Compound  Symmetry  Functional  Result
Ca4AmN5  I4/m  DFT (r2SCAN)  magnetisation 0.16 T; spin polarisation at Fermi level 100 %
C15H24CrN3  R3  r2SCAN+rVV10  magnetisation 0.095 T
Fe6Al2B  Fm-3m  DFT (r2SCAN)  magnetisation 1.59 T; spin polarisation at Fermi level -62 %
Ag7RhF12  R-3  DFT (r2SCAN)  magnetisation 0.078 T; spin polarisation at Fermi level -91 %
CrPa4O10  P-1  DFT (r2SCAN)  magnetisation 0.12 T; spin polarisation at Fermi level -98 %
Ba6PdSb2N  P2_1/c  r2SCAN+rVV10  magnetisation 0.031 T; spin polarisation at Fermi level 60 %
K3Mn2USe6  C2/m  r2SCAN+rVV10  magnetisation 0.41 T
Sc12Co6In  Im-3  DFT (r2SCAN)  magnetisation 0.027 T; spin polarisation at Fermi level -34 %
NpTa4O12  I4/mmm  DFT (r2SCAN)  magnetisation 0.15 T
Tl2AgCo3F12  R-3m  r2SCAN+U  magnetisation 0.18 T
La15GdO24  C2  DFT (r2SCAN)  magnetisation 0.11 T
Zr4CuC2S  P-6m2  DFT (r2SCAN)  magnetisation 0.067 T; spin polarisation at Fermi level 26 %
Y5In3Al  P6_3/mcm  DFT (r2SCAN)  magnetisation 0.039 T; spin polarisation at Fermi level 22 %
YZrCo4  F-43m  DFT (r2SCAN)  magnetisation 0.48 T; spin polarisation at Fermi level -23 %
Sr3ScSn2O9  P-3m1  DFT (r2SCAN)  magnetisation 0.057 T; spin polarisation at Fermi level -77 %
MnNiPdGa  F-43m  DFT (r2SCAN)  magnetisation 0.99 T; spin polarisation at Fermi level -40 %
Sc6Sn2Sb  P-62m  DFT (r2SCAN)  magnetisation 0.31 T; spin polarisation at Fermi level -43 %
Ce3ZnS6  Cmc2_1  DFT (r2SCAN)  magnetisation 0.095 T; spin polarisation at Fermi level 100 %
MnPdRh2S8  P2/m  DFT (r2SCAN)  magnetisation 0.19 T; spin polarisation at Fermi level -8 %
AcRhSbO  P4/nmm  DFT (r2SCAN)  magnetisation 0.039 T; spin polarisation at Fermi level 22 %
RbMnSe2  I-4m2  r2SCAN+rVV10  magnetisation 0.42 T; spin polarisation at Fermi level 100 %
ScCo5Ga7  Imm2  DFT (r2SCAN)  magnetisation 0.41 T; spin polarisation at Fermi level -31 %
Ba2AlSi  Amm2  DFT (r2SCAN)  magnetisation 0.064 T; spin polarisation at Fermi level -16 %
Sr2Eu2Bi2O  I4/mmm  r2SCAN+rVV10  magnetisation 0.78 T; spin polarisation at Fermi level 99 %